Calculated properties

Au₄Rh₃Pt₂ (space group Fmm2, orthorhombic) by WC (remark: doubtful: it includes the strain energy of another functional's geometry) -> formation energy referenced to the I4/mmm phases of Pt₅Au₄ and Rh₅Au₄ 6.301 meV/atom